DFT results

We ran WC on tetragonal BaAl$_{4}$ (100) (I4/mmm) (9.0 Å film) (remark: doubtful: it includes the strain energy of another functional's geometry) and found that its surface energy is 0.95 J/m².

We ran LDA on monoclinic CoNiSi$_{4}$ (001) (C2/m) (19.2 Å film) and found that its surface energy is 2.12 J/m².

When rhombohedral ordered MgS$_{0.5}$Se$_{0.5}$ (11$\bar{2}$0) (R3m) (4.1 Å film) is calculated with r²SCAN (remark: doubtful: it includes the strain energy of another functional's geometry), the surface energy is 0.49 J/m².

When monoclinic NbW$_{2}$Mo$_{3}$ (100) (C2/m) (14.2 Å film) is calculated with PBEsol, the surface energy is 4.01 J/m².

We ran MACE-MPA-0 (machine-learned potential) on hexagonal Na$_{2}$LiSbO$_{4}$ (11$\bar{2}$0) (P$\bar{6}$m2) (5.4 Å film) and found that its surface energy is 0.21 J/m².

When trigonal Cu$_{2}$Al$_{3}$ (0001) (P$\bar{3}$m1) (20.2 Å film) is calculated with EAM (force field), the surface energy is 0.99 J/m².

We ran PBE+D3 on the (100) surface of AlB2N2P (Imm2) (5.3 Å film) (remark: doubtful: it includes the strain energy of another functional's geometry) and found that its surface energy is 0.86 J/m².

We ran PBE on the (001) surface of rock-salt InN (Fm-3m) (14.0 Å film) (remark: doubtful: it includes the strain energy of another functional's geometry) and found that its surface energy is 0.68 J/m².

When rhombohedral LaY (10$\bar{1}$0) (R$\bar{3}$m) (6.4 Å film) is calculated with PBE, the surface energy is 0.91 J/m².

When the (11-20) surface of In2CTe (R3m) (7.9 Å film) is calculated with WC (remark: doubtful: it includes the strain energy of another functional's geometry), the surface energy is 0.54 J/m².

We ran PET-OMat-S (machine-learned potential) on a (100)-oriented surface of monoclinic VReSi4 (C2/m) (15.4 Å slab) and found that its surface energy is 2.24 J/m².

When the (11-20) surface of Co2Ni3Cu2 (R3m) (6.2 Å film) is calculated with EAM (force field), the surface energy is 2.01 J/m².

We ran PBE on the (100) surface of Co2NiSi6 (Immm) (5.7 Å film) and found that its surface energy is 1.62 J/m².

When tetragonal GaAlTeO$_{6}$ (100) (P$\bar{4}$2$_{1}$m) (9.1 Å film) is calculated with SevenNet-l3i5 (machine-learned potential), the surface energy is 1.10 J/m².

When orthorhombic YSc$_{2}$N$_{3}$ (001) (Immm) (9.8 Å film) is calculated with PBEsol, the surface energy is 2.98 J/m².

We ran PBEsol on cubic BeAlB (110) (F$\bar{4}$3m) (7.0 Å film) and found that its surface energy is 1.93 J/m².

We ran PET-OMAD-S (machine-learned potential) on delta-WN (11$\bar{2}$0) (P$\bar{6}$m2) (5.7 Å film) and found that its surface energy is 1.82 J/m².

We ran PBE on half-Heusler TiPtGe (110) (6.2 Å film) (remark: doubtful: it includes the strain energy of another functional's geometry) and found that its surface energy is 1.96 J/m².

When trigonal ordered W$_{0.5}$Mo$_{0.5}$N (11$\bar{2}$0) (P3m1) (7.0 Å film) is calculated with SevenNet-l3i5 (machine-learned potential), the surface energy is 2.07 J/m².

We ran MACE-MPA-0 (machine-learned potential) on orthorhombic FeSb$_{2}$ (010) (Pnnm) (9.8 Å film) and found that its surface energy is 0.88 J/m².

We ran LDA on the (010) surface of Y2O3 (Pbcn) (8.7 Å film) (remark: doubtful: it includes the strain energy of another functional's geometry) and found that its surface energy is 1.70 J/m². In experiments on Y2O3 (cubic, Ia-3), the mean surface energy is 1.66 J/m² (surface enthalpy).

We ran PBEsol+D3 on the (11-20) surface of MgCd2SeTe2 (P3m1) (8.9 Å film) (remark: doubtful: it includes the strain energy of another functional's geometry) and found that its surface energy is 0.49 J/m².

We ran PET-OMat-S (machine-learned potential) on orthorhombic TiVO$_{4}$ (100) (Cmmm) (13.0 Å film) and found that its surface energy is 0.28 J/m².

When cubic Li (001) (Fm$\bar{3}$m) (10.8 Å film) is calculated with SCAN, the surface energy is 0.48 J/m².

We ran LDA on the (010) surface of Pt2S2SeTe (Cm) (7.5 Å film) and found that its surface energy is 1.26 J/m².

We ran PBEsol on monoclinic LaYO$_{3}$ (010) (P2$_{1}$/m) (7.5 Å film) and found that its surface energy is 1.17 J/m².

When trigonal Al$_{3}$Sb$_{2}$As (11$\bar{2}$0) (P3m1) (6.4 Å film) is calculated with MACE-MPA-0 (machine-learned potential), the surface energy is 0.49 J/m².

We ran SCAN on monoclinic Cu$_{2}$GeSe$_{3}$ (010) (Cc) (17.6 Å film) (remark: doubtful: it includes the strain energy of another functional's geometry) and found that its surface energy is 0.42 J/m².

When the (110) surface of Re2AlB2 (Cmmm) (5.8 Å film) is calculated with PET-MAD-S 1.6 (machine-learned potential), the surface energy is 2.94 J/m².

When rock-salt YN (001) (Fm$\bar{3}$m) (14.6 Å film) is calculated with PET-OMat-S (machine-learned potential), the surface energy is 1.01 J/m².

When orthorhombic Hf$_{2}$CSi (100) (Pmn2$_{1}$) (9.6 Å film) is calculated with PET-OMat-S (machine-learned potential), the surface energy is 2.11 J/m².

We ran LDA on orthorhombic InB$_{2}$P$_{3}$ (100) (Imm2) (3.4 Å film) (remark: doubtful: it includes the strain energy of another functional's geometry) and found that its surface energy is 0.97 J/m².